First-principles data

formula & space group & method & result \\
\hline
IrBe$_{4}$Al & F$\bar{4}$3m & HSE06 & calculated energy band gap 1.2 eV \\
NiRh3O6 & R3 & r²SCAN & bulk modulus B$_{0}$ 234 GPa \\
SnBi$_{6}$Sb$_{2}$Se & C2 & r2SCAN+rVV10 & cell volume per atom 33 Å3/atom \\
Ba$_{4}$Al$_{4}$Si$_{3}$As & P$\bar{6}$m2 & r2SCAN+rVV10 & calculated density 4.12 g/cm3; E$_{hull}$ (compound itself excluded from the hull) 70 meV/atom; cohesive energy (E$_{coh}$) 4.00 eV/atom; Fermi-level density of states 0.48 per eV per atom \\
LiCoB$_{4}$ & Pbam & r²SCAN & calculated density 3.73 g/cm3; E$_{hull}$ (compound itself excluded from the hull) 131 meV/atom; cohesive energy (E$_{coh}$) 5.33 eV/atom; Fermi-level density of states 0.32 per eV per atom \\
Sr$_{6}$PbFe$_{4}$O$_{10}$Br$_{4}$Cl$_{2}$ & P$\bar{4}$m2 & r2SCAN+U & maximum magnetic moment on an individual atom 3.78 μB; J$_{s}$ 0.00 T; min(E$_{non}$-FM) − E$_{FM}$ -296 meV per magnetic atom \\
CuNi$_{4}$O$_{5}$ & C2/m & r2SCAN+U+rVV10 & maximum magnetic moment on an individual atom 1.65 μB; J$_{s}$ 0.00 T; min(E$_{non}$-FM) − E$_{FM}$ -100 meV per magnetic atom \\
Na$_{8}$Pd$_{4}$TeS$_{7}$ & Cm & rev-vdW-DF2 & formation energy per atom -0.8 eV/atom \\